DFT results

[SevenNet-0 (machine-learned potential)] Cs2Eu2AsSb [P4mm] (remark: doubtful: it relaxed to a cell whose proportions differ from the given one's by over 8%): shear modulus (VRH average) = 7.77 GPa, modulus of elasticity (Hill average) = 20.00 GPa, C11 = 26.63 GPa, C12 = 13.23 GPa, C13 = 9.91 GPa, C33 = 22.65 GPa
[PET-MAD-S 1.6 (machine-learned potential)] In4NPAs2 [P3m1]: shear modulus (VRH average) = 28.48 GPa, modulus of elasticity (Hill average) = 75.07 GPa, C11 = 105.2 GPa, C12 = 51.16 GPa, C13 = 42.89 GPa, C33 = 136.6 GPa
[DFT-PBEsol] BaSrPb2Se4 [P2/m]: shear modulus (VRH average) = 25.66 GPa, modulus of elasticity (Hill average) = 65.29 GPa, Hill-averaged Poisson ratio = 0.272, polycrystalline P-wave velocity = 3.555 km s⁻¹, vt (polycrystal) = 1.989 km s⁻¹
[DFT-r2SCAN] Cu2MnTiS4 [Fmm2]: shear modulus (VRH average) = 20.74 GPa, modulus of elasticity (Hill average) = 57.20 GPa, Γ-point frequency of the computational cell's topmost phonon branch = 424.7 1/cm, maximum site-projected spin moment = 4.264 Bohr magnetons, Hill-averaged Poisson ratio = 0.379, polycrystalline P-wave velocity = 5.250 km s⁻¹
[MACE-MPA-0 (machine-learned potential)] SrCuMnGe2 [I-4m2]: shear modulus (VRH average) = 37.17 GPa, modulus of elasticity (Hill average) = 92.55 GPa, C11 = 114.0 GPa, C12 = 17.88 GPa, C13 = 46.64 GPa, C33 = 94.52 GPa
[MACE-MPA-0 (machine-learned potential)] Fe11Si5 [Pm-3m]: shear modulus (VRH average) = 98.68 GPa, modulus of elasticity (Hill average) = 256.0 GPa, C11 = 295.3 GPa, C12 = 167.7 GPa, C44 = 132.2 GPa, Hill-averaged Poisson ratio = 0.297
[MACE-MPA-0 (machine-learned potential)] TaGeNi12Ga2 [I4/mmm]: shear modulus (VRH average) = 85.29 GPa, modulus of elasticity (Hill average) = 222.3 GPa, C11 = 319.7 GPa, C12 = 91.70 GPa, C13 = 153.7 GPa, C33 = 257.1 GPa
[MACE-MPA-0 (machine-learned potential)] CoTiF6 [Fm-3m], at the lattice parameters of MnTiF6: shear modulus (VRH average) = 22.20 GPa, modulus of elasticity (Hill average) = 58.89 GPa, C11 = 102.3 GPa, C12 = 33.55 GPa, C44 = 16.45 GPa, Hill-averaged Poisson ratio = 0.326
[DFT-PBEsol] YCr2AlO6 [R3]: shear modulus (VRH average) = 91.06 GPa, modulus of elasticity (Hill average) = 237.5 GPa, C11 = 342.4 GPa, C12 = 172.0 GPa, C13 = 138.1 GPa, C33 = 264.5 GPa
[PET-MAD-S 1.6 (machine-learned potential)] Cu3ZnAl2 [P4/mmm]: shear modulus (VRH average) = 44.49 GPa, modulus of elasticity (Hill average) = 118.7 GPa, E − E(Immm) = 0.030 meV/atom, Hill-averaged Poisson ratio = 0.334
[PET-OMat-S (machine-learned potential)] VRuGa [P63/mmc], on the lattice of VNiGa: shear modulus (VRH average) = 40.63 GPa, modulus of elasticity (Hill average) = 116.5 GPa, C11 = 460.3 GPa, C12 = 313.7 GPa, C13 = 152.1 GPa, C33 = 474.9 GPa
[PET-OMat-S (machine-learned potential)] Ba4Sn2As5 [P2/m]: shear modulus (VRH average) = 13.86 GPa, modulus of elasticity (Hill average) = 36.38 GPa, Hill-averaged Poisson ratio = 0.312, polycrystalline P-wave velocity = 3.074 km s⁻¹, vt (polycrystal) = 1.607 km s⁻¹, Debye temperature from elastic constants = 167.4 K
[MACE-MPA-0 (machine-learned potential)] Pd2AuCuSn4 [P-3m1]: shear modulus (VRH average) = 21.38 GPa, modulus of elasticity (Hill average) = 58.98 GPa, C11 = 100.3 GPa, C12 = 78.82 GPa, C13 = 56.56 GPa, C33 = 150.3 GPa
[DFT-r2SCAN] CsRhS2 [R3m]: shear modulus (VRH average) = 37.18 GPa, modulus of elasticity (Hill average) = 94.59 GPa, C11 = 135.0 GPa, C12 = 48.38 GPa, C13 = 37.51 GPa
[PET-MAD-S 1.6 (machine-learned potential)] CsBrF6 [R-3m]: shear modulus (VRH average) = 6.39 GPa, modulus of elasticity (Hill average) = 16.81 GPa, C11 = 31.67 GPa, C12 = 10.91 GPa, C13 = 4.46 GPa, C33 = 33.01 GPa
[PET-OMat-S (machine-learned potential)] SrPd2GaAl [I-4m2]: shear modulus (VRH average) = 19.85 GPa, modulus of elasticity (Hill average) = 54.40 GPa, C11 = 92.50 GPa, C12 = 51.46 GPa, C13 = 62.97 GPa, C33 = 92.79 GPa